With DFT-PBE, we obtain for GaScAl2O6 in R3, no. 146 a mean atomic volume of 10 Å3/atom.

Calculations on CdHg3Te4 in P-43m, no. 215 with DFT-PBEsol yield a mean atomic volume of 35 Å3/atom.